crystal  space group  theory  remark  result
Mg2V3O8  P63mc  HSE06  the magnetic order is undecided  largest atomic moment 0.79 μB; magnetisation 0.26 T; lead of parallel spins over the best other order 0.0 meV per magnetic atom
(103) tetragonal Fe2Pt surface  I4/mmm, tetragonal  r²SCAN  -  work function 4.76 eV
monoclinic TlSb (thallium antimonide)  C2/m, monoclinic  r2SCAN+rVV10  -  elongation of the equilibrium shape 1.11; flatness of the equilibrium shape 1.36; share of the equilibrium shape on its main form of face 25 %; mean surface energy of the equilibrium shape 0.376 J/m²; formation energy of a 5 nm particle 0.104 eV per atom; sphericity of the equilibrium shape 0.92
monoclinic Cu8Ge3  C2/m, monoclinic  the RPA on formation and cohesion (on r2SCAN's orbitals)  -  formation energy by the RPA 0.03 eV per atom; cohesive energy by the RPA 3.39 eV per atom